| Crystal | System | Theory | Remark | 0 K dissociation energy [eV] |
|---|---|---|---|---|
| gas-phase dissociation SnMe3(CF3)⁺ → SnMe3⁺ + CF3 | - | ωB97M-V//ωB97X-D3(BJ) | not checked against measurements | 0.36 |
| gas-phase CO elimination from Rh(CO)₃(NO)⁻ yielding Rh(CO)₂(NO)⁻ | - | ωB97M-V//ωB97X-D3(BJ) | not checked against measurements; the double hybrid and the other functionals disagree | 0.49 |
| the gas-phase dissociation MoOF4⁺ → MoF4 + O⁺ | - | ωB97M-V//ωB97X-D3(BJ) | not checked against measurements | 6.11 |
| gas-phase dissociation Ru(acac)2(CO)⁺ → Ru(acac)(CO) + acac⁺ (rearranged) | acac: acetylacetonato | ωB97M-V//ωB97X-D3(BJ) | not checked against measurements | 5.03 |
| RuO₂I⁺ → RuOI⁺ + O (gas phase) | - | ωB97M-V//ωB97X-D3(BJ) | not checked against measurements; unsure, as CCSD(T) disagrees; a ground state's spin is unsure; spin-contaminated | 3.74 |
| gas-phase dissociation InMe3⁻ → InMe2⁻ + CH3 | - | ωB97M-V//ωB97X-D3(BJ) | not checked against measurements | 1.71 |
| MoOBr⁺ → MoO⁺ + Br (gas phase) | - | ωB97M-V//ωB97X-D3(BJ) | not checked against measurements; a ground state's spin is unsure | 3.40 |
| SiCl₂(OSiH₃)⁺ → SiCl(OSiH₃)⁺ + Cl (gas phase) | - | ωB97M-V//ωB97X-D3(BJ) | not checked against measurements | 4.59 |
| removal of one neutral fluorine atom from gaseous GeF₂I₂⁻ to leave GeFI₂⁻ | - | ωB97M-V//ωB97X-D3(BJ) | not checked against measurements | 3.51 |
| gas-phase dissociation MoMeF4⁻ → MoMeF3 + F⁻ | - | ωB97M-V//ωB97X-D3(BJ) | not checked against measurements | 3.55 |
| removal of one neutral sulfur atom from gaseous MoS₃⁻ to leave MoS₂⁻ | - | ωB97M-V//ωB97X-D3(BJ) | not checked against measurements; unsure, as CCSD(T) disagrees | 5.00 |
| the gas-phase dissociation RhF(NH2)⁻ → RhF + NH2⁻ | - | ωB97M-V//ωB97X-D3(BJ) | not checked against measurements | 3.98 |
| gas-phase fragmentation of the SiH₂ClBr⁻ anion to H⁻ and neutral SiHClBr | - | ωB97M-V//ωB97X-D3(BJ) | not checked against measurements | 3.57 |
| removal of one neutral oxygen atom from gaseous VO(OH)₂⁻ to leave V(OH)₂⁻ | - | ωB97M-V//ωB97X-D3(BJ) | not checked against measurements; unsure, as CCSD(T) disagrees; a ground state's spin is unsure; spin-contaminated | 6.82 |
| gas-phase dissociation GaBr3(thf)⁺ → GaBr3 + THF⁺ | thf: tetrahydrofuran | ωB97M-V//ωB97X-D3(BJ) | not checked against measurements | 1.12 |
| AlFI⁺ → AlI⁺ + F (gas phase) | - | ωB97M-V//ωB97X-D3(BJ) | not checked against measurements | 5.60 |
| removal of one neutral fluorine atom from gaseous ReF₂⁻ to leave ReF⁻ | - | ωB97M-V//ωB97X-D3(BJ) | not checked against measurements | 6.06 |
| the gas-phase dissociation PF2Cl⁻ → PF2⁻ + Cl | - | ωB97M-V//ωB97X-D3(BJ) | not checked against measurements | 3.55 |
| gas-phase CO elimination from Ir(SiH₃)(CO)₃⁻ yielding Ir(SiH₃)(CO)₂⁻ | - | ωB97M-V//ωB97X-D3(BJ) | not checked against measurements | 1.78 |
| gas-phase fragmentation of the WI₅⁻ anion to I⁻ and neutral WI₄ | - | ωB97M-V//ωB97X-D3(BJ) | not checked against measurements | 1.99 |
| gas-phase dissociation SbH2(tBu)⁺ → SbH(tBu)⁺ (rearranged) + H | - | ωB97M-V//ωB97X-D3(BJ) | not checked against measurements | 2.14 |
| the gas-phase dissociation HfCl3(SMe)⁻ → HfCl3 + SMe⁻ | - | ωB97M-V//ωB97X-D3(BJ) | not checked against measurements | 3.11 |
| WCl₆⁺ → WCl₅⁺ + Cl (gas phase) | - | ωB97M-V//ωB97X-D3(BJ) | not checked against measurements | 0.52 |
| removal of one neutral chlorine atom from gaseous WSCl₂⁻ to leave WSCl⁻ | - | ωB97M-V//ωB97X-D3(BJ) | not checked against measurements; a ground state's spin is unsure | 4.41 |